Computed values

Compound & Space group & System & Method & Remark & Result \\
\hline
CdHg2Te3 & Cc & (010) surface, 20.7 Å film & N12 & doubtful: it includes the strain energy of another functional's geometry & specific surface energy 0.1 J m⁻² \\
fluorite-type purple plague & - & point defect $\mathrm{Na_{Al}}$, with 6.25% sodium & r²SCAN & - & DOS within ~0.4 eV of E$_F$ 0.314 states/eV per atom \\
Ga$_3$AlN$_2$P$_2$(11$\bar{2}$0) surface & R3m & film thickness 5.3 Å & r2SCAN+SOC & doubtful: it includes the strain energy of another functional's geometry & specific surface energy 0.8 J m⁻² \\
Pd$_2$CuSn$_4$(10$\bar{1}$1) surface & R$\bar{3}$m & film thickness 11.0 Å & PBEsol & - & work function 4.4 eV \\
roterbärite (CuPdBiSe$_3$) & - & (010) surface plane, film thickness 4.0 Å & HISS & - & E$_{vac}$ − E$_{CBM}$ 4.9 eV \\
Y$_4$AgSeS$_2$ & P2/m & point defect $\mathrm{Cl_{S}}$ (site 2 of 2), 1/8 substitution & HSE06 & - & ΔE$_{sub}$ 1.9 eV \\
BaPtSnGe$_2$ & I4mm & neutral point defect $\mathrm{Ge_{Pt}}$, 25-atom supercell, referenced to the pure elements & LDA & doubtful: it includes the strain energy of another functional's geometry & formation energy E$_f$ 1.7 eV \\
cubic niobium-tin & - & point defect $\mathrm{Bi_{Nb}}$, 1/24 substitution & SevenNet-0 (machine-learned potential) & - & ΔE$_{sub}$ 2.0 eV \\
Nb3WMo2 & Cm & (010) surface, 8.0 Å film & r²SCAN & - & mean nearest-neighbor separation 2.608 Å; film thickness t from the outermost nuclear positions 6.465 Å; shortest interatomic distance 2.475 Å \\
Hf$_3$Te$_2$ & I4/mmm & - & r2SCAN+rVV10 & - & DOS within ~0.4 eV of E$_F$ 0.506 states/eV per atom \\
Ti$_2$FePt(110) surface & P4/mmm & film thickness 8.1 Å & mBEEF & doubtful: it includes the strain energy of another functional's geometry & specific surface energy 2.2 J m⁻² \\
HfSbSe$_4$ & C2/m & sheet, 1L & r2SCAN+D3(BJ) & - & DOS within ~0.2 eV of E$_F$ 0.341 states/eV per atom \\
Cs$_2$FeNiC$_6$N$_6$ & Fm$\bar{3}$m & neutral point defect $\mathrm{V_{Cs}}$, 32-atom supercell, referenced to the pure elements & r2SCAN+rVV10 & - & formation energy E$_f$ 4.8 eV \\
Sc4AlN3 & P63/mmc & Ga substituting for Al, 16.7% Ga & r²SCAN & - & DOS within ~0.4 eV of E$_F$ 0.227 states/eV per atom \\
InAl4Te7 & Pmn21 & Ge substituting for In, 1 in 4 & r²SCAN & - & lattice parameter a 17.14 Å; lattice parameter b 7.086 Å; unit-cell edge length c 6.952 Å; avg. dopant–NN distance (7 neighbors) 3.589 Å; change in cell volume per atom -0.704 % \\
LiScPtGe & F-43m & - & GW (G₀W₀@PBE) & - & calculated widest gap in the density of states around E$_F$ 1.218 eV; calculated E$_{LUMO}$ − E$_{HOMO}$ 1.218 eV \\
LaScAl$_2$ & Fm$\bar{3}$m & neutral point defect $\mathrm{Sc_{La}}$, supercell size: 64 atoms & r2SCAN-L & - & DOS within ~0.4 eV of E$_F$ 0.527 states/eV per atom \\
Hf$_2$SnS$_6$ & - & neutral point defect $\mathrm{V_{S}}$ in a sheet, 36-atom supercell, referenced to the pure elements & r2SCAN+D3(BJ)-ATM & doubtful: it includes the strain energy of another functional's geometry & formation energy E$_f$ 1.9 eV \\
Nb$_3$Si$_2$ & P4/mbm & point defect $\mathrm{Ir_{Nb}}$ (6-fold site), 1/18 substitution & r2SCAN+SOC & - & ΔE$_{sub}$ 1.3 eV \\
strontium orthosilicate(010) surface & P2$_1$/m & film thickness 14.2 Å & PBEsol & - & VBM depth below vacuum 5.7 eV \\
AuGa$_2$Se$_4$ & P$\bar{4}$2m & point defect $\mathrm{Fe_{Ga}}$, 1/8 substitution & PET-OMat-S (machine-learned potential) & - & ΔE$_{sub}$ 1.2 eV \\
Mo$_2$As$_3$ & C2/m & - & HSE06 & - & calculated band gap 0.0 eV \\
MgLa$_6$Sn & P4/mmm & - & OFR2 & - & formation energy -0.3 eV per atom \\
InAuZrTe$_3$ & P$\bar{1}$ & point defect $\mathrm{Zn_{In}}$, 1/6 substitution & PBEsol & - & ΔE$_{sub}$ 0.7 eV \\
Hf$_3$S$_4$Se$_2$ & P31m & - & rVV10 & - & frequency of the lowest Γ-point optical mode (negative values denote imaginary frequencies) 51.89 1/cm \\
Ba$_2$UNiO$_6$ & Fm$\bar{3}$m & neutral point defect $\mathrm{Li_{i}}$, supercell size: 40 atoms & PBEsol & - & total spin moment m$_s$ of the cell 9 Bohr magnetons; largest atomic spin magnetic moment 1.461 Bohr magnetons \\
Mg$_2$Zn$_2$S$_3$Te(010) surface & Cm & film thickness 6.0 Å & r²SCAN & - & VBM depth below vacuum 6.0 eV \\
ScPtPd$_2$ & P4/mmm & neutral point defect $\mathrm{V_{Pd}}$, 32-atom supercell, referenced to the pure elements & HSE06 & doubtful: it includes the strain energy of another functional's geometry & formation energy E$_f$ 1.9 eV \\
Hf$_2$TaS$_4$Se$_2$ & P$\bar{3}$m1 & point defect $\mathrm{Bi_{S}}$ (site 2 of 2), 1/16 substitution & optPBE-vdW & doubtful: it includes the strain energy of another functional's geometry & ΔE$_{sub}$ 3.4 eV \\
In$_3$Ga$_2$As$_3$Sb$_2$(100) surface & Imm2 & film thickness 8.6 Å & LDA & - & VBM depth below vacuum 4.7 eV \\
Pb8S5Se3 & P2/m & Br substituting for Se (site 1 of 2), 1 in 6 & PBEsol & - & ΔE$_{sub}$ -0.1 eV \\
MgHgSe$_2$ & P1 & point defect $\mathrm{Au_{Hg}}$ (site 2 of 2), with 25% gold & HSE06 & - & lattice parameter a 4.142 Å; lattice parameter b 6.691 Å; unit-cell edge length c 7.937 Å; avg. dopant–NN distance (3 neighbors) 2.514 Å; change in cell volume per atom -0.777 % \\